Simulation summary

Compound; Space group; Method; Result
Zn₄CoMnGe₃Te₉; Cm; HSE06; net moment 0.00 μB/atom
BaBi₃; C2/m; a learned potential, on a structure that the potential relaxed and DFT didn't; "volume by a learned potential, on a structure that it relaxed and DFT didn't 36.50 Å³ per atom; formation energy by a learned potential, on a structure that it relaxed and DFT didn't -0.579 eV per atom; energy above rivals by a learned potential, on a structure that it relaxed and DFT didn't 21 meV per atom"
TaGa₂Ge₂; Cmcm; the learned potential PET-MAD, at its own relaxed structure and not DFT's; "volume in a learned potential, at its own relaxed structure 17.90 Å³ per atom; formation energy in a learned potential, at its own relaxed structures -0.026 eV per atom; energy above rivals in a learned potential, at its own relaxed structures 154 meV per atom"
Ba₂C₃; Cmce; r2SCAN; net moment 0.00 μB/atom